Simulation summary

With PET-OMat-S (machine-learned potential), we obtain for rhombohedral Al2Mo3W2 (R-3m, No. 166) an elastic constant C44 of 61.68 GPa, a highest zone-centre vibration of the computed cell of 315.4 cm⁻¹, an energy of mixing from Al2W5 and Al2Mo5 in the R-3m structure of -31.80 meV/atom, a Poisson's ratio (Hill average) of 0.325, a longitudinal speed of sound in a polycrystal of 5.352 km/s and a transverse speed of sound in a polycrystal of 2.727 km/s. Calculations on trigonal Co2Pd3Ni (P3m1, No. 156) with PET-OMat-S (machine-learned potential) yield an elastic constant C44 of 42.23 GPa, a Poisson's ratio (Hill average) of 0.354, a longitudinal speed of sound in a polycrystal of 4.951 km/s, a transverse speed of sound in a polycrystal of 2.356 km/s and an elastic Debye temperature of 333.4 K. Calculations on tetragonal Hf3Zr2CN4 (I4mm, No. 107) with PET-OMat-S (machine-learned potential) yield an elastic constant C44 of 122.6 GPa, a Poisson's ratio (Hill average) of 0.244, a longitudinal speed of sound in a polycrystal of 6.350 km/s, a transverse speed of sound in a polycrystal of 3.693 km/s and an elastic Debye temperature of 532.2 K. Calculations on tetragonal FeIr2Pt (I-4m2, No. 119) with PET-OMat-S (machine-learned potential) yield an elastic constant C44 of 196.0 GPa, a Poisson's ratio (Hill average) of 0.158, a longitudinal speed of sound in a polycrystal of 4.495 km/s, a transverse speed of sound in a polycrystal of 2.865 km/s and an elastic Debye temperature of 390.7 K. Calculations on tetragonal FeNi2 (I4/mmm, No. 139) with PET-OMat-S (machine-learned potential) yield an elastic constant C44 of 121.4 GPa, a Poisson's ratio (Hill average) of 0.282, a longitudinal speed of sound in a polycrystal of 5.628 km/s, a transverse speed of sound in a polycrystal of 3.099 km/s and an elastic Debye temperature of 461.9 K. With PET-OMat-S (machine-learned potential), we obtain for rhombohedral ordered Cd0.5Zn0.5S0.75Te0.25 (R3m, No. 160) an elastic constant C44 of 14.45 GPa, a Poisson's ratio (Hill average) of 0.341, a longitudinal speed of sound in a polycrystal of 3.955 km/s, a transverse speed of sound in a polycrystal of 1.942 km/s and an elastic Debye temperature of 221.4 K. With PBEsol, we obtain for Cd2HgS2Te (I-4m2) an elastic constant C44 of 20.04 GPa, a Poisson's ratio (Hill average) of 0.369, a longitudinal speed of sound in a polycrystal of 3.449 km/s, a transverse speed of sound in a polycrystal of 1.569 km/s and an elastic Debye temperature of 173.8 K. With PET-OMat-S (machine-learned potential), we obtain for tetragonal Mg5Au3 (I4/mcm, No. 140) an elastic constant C44 of 7.67 GPa, a Poisson's ratio (Hill average) of 0.369, a longitudinal speed of sound in a polycrystal of 3.455 km/s, a transverse speed of sound in a polycrystal of 1.575 km/s and an elastic Debye temperature of 197.3 K. With PBEsol, we obtain for trigonal Ba3ZrFe2O9 (P-3m1, No. 164) an elastic constant C44 of 84.48 GPa and a Poisson's ratio (Hill average) of 0.256. With PET-OMat-S (machine-learned potential), we obtain for tetragonal Rh3NiZn4 (P4/mmm, No. 123) an elastic constant C44 of 96.54 GPa and a Poisson's ratio (Hill average) of 0.314. With HSE06, we obtain for trigonal Ba2Ag6In (P-3m1, No. 164) an elastic constant C44 of 21.13 GPa, a highest zone-centre vibration of the computed cell of 117.4 cm⁻¹, a Poisson's ratio (Hill average) of 0.379, a longitudinal speed of sound in a polycrystal of 2.776 km/s, a transverse speed of sound in a polycrystal of 1.226 km/s and an elastic Debye temperature of 139.6 K. With PET-MAD-S 1.6 (machine-learned potential), we obtain for CsHgBiF6 (P312) an elastic constant C44 of 8.75 GPa, a Poisson's ratio (Hill average) of 0.395, a longitudinal speed of sound in a polycrystal of 2.350 km/s, a transverse speed of sound in a polycrystal of 0.979 km/s and an elastic Debye temperature of 115.3 K. With PET-OMat-S (machine-learned potential), we obtain for tetragonal TiTe4 (P4/mcc, No. 124) an elastic constant C44 of 14.86 GPa, a Poisson's ratio (Hill average) of 0.220, a longitudinal speed of sound in a polycrystal of 3.020 km/s, a transverse speed of sound in a polycrystal of 1.809 km/s and an elastic Debye temperature of 192.8 K. Calculations on tetragonal HfNb2N (P4/nmm, No. 129) with PET-MAD-S 1.6 (machine-learned potential) yield an elastic constant C44 of 38.59 GPa, a Poisson's ratio (Hill average) of 0.342, a longitudinal speed of sound in a polycrystal of 4.762 km/s, a transverse speed of sound in a polycrystal of 2.335 km/s and an elastic Debye temperature of 316.7 K. With MACE-MPA-0 (machine-learned potential), we obtain for TiRuPtSn (Imm2) an elastic constant C44 of 54.24 GPa, a Poisson's ratio (Hill average) of 0.346, a longitudinal speed of sound in a polycrystal of 4.899 km/s, a transverse speed of sound in a polycrystal of 2.380 km/s and an elastic Debye temperature of 315.7 K. With PET-OMAD-S (machine-learned potential), we obtain for Ca5PdAu4 (P4/mmm) an elastic constant C44 of 27.95 GPa, a Poisson's ratio (Hill average) of 0.316, a longitudinal speed of sound in a polycrystal of 3.271 km/s, a transverse speed of sound in a polycrystal of 1.696 km/s and an elastic Debye temperature of 200.6 K. With PBEsol, we obtain for CdIn2GeN4 (I-42m) an elastic constant C44 of 91.06 GPa, a Poisson's ratio (Hill average) of 0.317, a longitudinal speed of sound in a polycrystal of 5.765 km/s, a transverse speed of sound in a polycrystal of 2.985 km/s and an elastic Debye temperature of 410.3 K. Calculations on TiPdNiAu (I-4m2) with EAM (force field) yield an elastic constant C44 of 59.45 GPa, a Poisson's ratio (Hill average) of 0.383, a longitudinal speed of sound in a polycrystal of 4.066 km/s, a transverse speed of sound in a polycrystal of 1.768 km/s and an elastic Debye temperature of 239.0 K. Calculations on rhombohedral ordered Cd0.25Hg0.75S0.5Te0.5 (R3m, No. 160) with MACE-MPA-0+D3(BJ) (machine-learned potential) yield an elastic constant C44 of 8.99 GPa, a Poisson's ratio (Hill average) of 0.379, a longitudinal speed of sound in a polycrystal of 2.887 km/s, a transverse speed of sound in a polycrystal of 1.276 km/s and an elastic Debye temperature of 137.1 K. Calculations on rhombohedral MgZrN2 (R-3m, No. 166) with r²SCAN yield an elastic constant C44 of 100.6 GPa, a Poisson's ratio (Hill average) of 0.215, a longitudinal speed of sound in a polycrystal of 8.436 km/s, a transverse speed of sound in a polycrystal of 5.080 km/s and an elastic Debye temperature of 742.2 K. With PET-MAD-S 1.6 (machine-learned potential), we obtain for tetragonal MgAuZn2 (I-4m2, No. 119) an elastic constant C44 of 31.14 GPa, a Poisson's ratio (Hill average) of 0.390, a longitudinal speed of sound in a polycrystal of 3.464 km/s, a transverse speed of sound in a polycrystal of 1.470 km/s and an elastic Debye temperature of 196.6 K. Calculations on Rh5Co7 (P3m1) with PET-OMat-S (machine-learned potential) yield an elastic constant C44 of 87.52 GPa and a Poisson's ratio (Hill average) of 0.236. Calculations on Pb3Sn2Se4Te (R3m) with PBEsol yield an elastic constant C44 of 48.41 GPa, a Poisson's ratio (Hill average) of 0.257, a longitudinal speed of sound in a polycrystal of 3.485 km/s, a transverse speed of sound in a polycrystal of 1.994 km/s and an elastic Debye temperature of 216.0 K. Calculations on PdNiCu4 (P4/mmm) with EAM (force field) (remark: doubtful: it relaxed to a cell whose proportions differ from the given one's by over 8%) yield an elastic constant C44 of 69.01 GPa, a Poisson's ratio (Hill average) of 0.350, a longitudinal speed of sound in a polycrystal of 4.492 km/s, a transverse speed of sound in a polycrystal of 2.156 km/s and an elastic Debye temperature of 312.6 K. Calculations on trigonal CoAg (P-3m1, No. 164) with PET-OMat-S (machine-learned potential) yield an elastic constant C44 of 28.86 GPa and a Poisson's ratio (Hill average) of 0.351. Calculations on tetragonal Ta5W4Al (P4/mmm, No. 123) with EAM (force field) yield an elastic constant C44 of 100.3 GPa, a Poisson's ratio (Hill average) of 0.319, a longitudinal speed of sound in a polycrystal of 4.397 km/s, a transverse speed of sound in a polycrystal of 2.266 km/s and an elastic Debye temperature of 293.4 K. With MACE-MPA-0 (machine-learned potential), we obtain for MnCo4Al5 (P4/mmm) an elastic constant C44 of 135.5 GPa, a Poisson's ratio (Hill average) of 0.237, a longitudinal speed of sound in a polycrystal of 7.001 km/s, a transverse speed of sound in a polycrystal of 4.111 km/s and an elastic Debye temperature of 594.6 K. With PET-OMat-S (machine-learned potential), we obtain for tetragonal TaRhNiZn (I-4m2, No. 119) an elastic constant C44 of 88.86 GPa and a Poisson's ratio (Hill average) of 0.352. Calculations on Co3NiAl3 (R3m) with PET-OMat-S (machine-learned potential) yield an elastic constant C44 of 70.00 GPa, a Poisson's ratio (Hill average) of 0.296, a longitudinal speed of sound in a polycrystal of 6.104 km/s, a transverse speed of sound in a polycrystal of 3.284 km/s and an elastic Debye temperature of 471.7 K. Calculations on Sr4YTe5 (I4/m) with PET-OMAD-S (machine-learned potential) yield an elastic constant C44 of 14.52 GPa, a Poisson's ratio (Hill average) of 0.248, a longitudinal speed of sound in a polycrystal of 3.623 km/s, a transverse speed of sound in a polycrystal of 2.099 km/s and an elastic Debye temperature of 214.1 K. With PET-OMAD-S (machine-learned potential), we obtain for rhombohedral KIrSe2 (R-3m, No. 166) an elastic constant C44 of 28.18 GPa, a Poisson's ratio (Hill average) of 0.276, a longitudinal speed of sound in a polycrystal of 3.795 km/s, a transverse speed of sound in a polycrystal of 2.111 km/s and an elastic Debye temperature of 249.1 K. With MACE-MPA-0 (machine-learned potential), we obtain for trigonal Zn6SSe2Te3 (P3m1, No. 156) an elastic constant C44 of 18.48 GPa and a Poisson's ratio (Hill average) of 0.306.